DFT results

1. C5MoSi2Ti2 [P3m1], ordered P3m1 structure with 0% unlike-atom pairs: HSE06 hybrid DFT (remark: doubtful: it includes the strain energy of another functional's geometry) total energy with respect to the P3m1 configuration with 25% unlike-atom pairs 40.14 meV/atom